DFT results

Formula & Case & Functional & Remark & Isotropic part of the ¹H hyperfine tensor [MHz] & Smallest-magnitude eigenvalue of the ¹H hyperfine matrix [MHz] & Principal ¹H hyperfine coupling constant of intermediate magnitude [MHz] & Strongest principal hyperfine coupling to the hydrogen-1 nucleus [MHz] \\
\hline
amorphous In-Ga oxide (In:Ga = 1:5) & H atom (neighbours In at 1.80 Å (which has 4 O), In at 2.33 Å (5 O); nearest O at 2.49 and 2.53 Å) at an O vacancy holding one H (charge 0; as H on metal; the missing O was bonded to 1 In and 2 Ga; nearest metals Ga at 1.7 Å, In at 1.9 Å, Ga at 2.3 Å, Ga at 3.3 Å and In at 3.4 Å) & LAK on r2SCAN geometries & not checked against measurements; a learned potential made the glass; this form is never the stable one in HSE06 & 264 & 261 & 262 & 268 \\